Computed values

With transition-state theory on rev-vdW-DF2//r2SCAN+rVV10, we obtain for the reaction O-H* + HfCp(NMe2)3 → O-Hf(NMe2)3* + CpH (HfCp(NMe2)3 = (cyclopentadienyl)tris(dimethylamido)hafnium) on methylated amorphous SiO2 with 2.8 × 10¹⁴ Si-CH3/cm² and 1.4 × 10¹⁴ OH/cm² (SiOCH model) (1.45 nm² periodic slab, gas held at 10 Pa) (remark: this method missed its lab check on sticking probabilities; one patch of a glass that a learned potential made; the slab may have a lower form; with estimated vibrations) a log10(net TOF / s⁻¹) at 150 °C, without competing reactions of -5.7, a log10(net TOF / s⁻¹) at 250 °C, without competing reactions of -5.3, a log10(net TOF / s⁻¹) at 350 °C, without competing reactions of -4.9 and a log10(net TOF / s⁻¹) at 450 °C, without competing reactions of -4.7.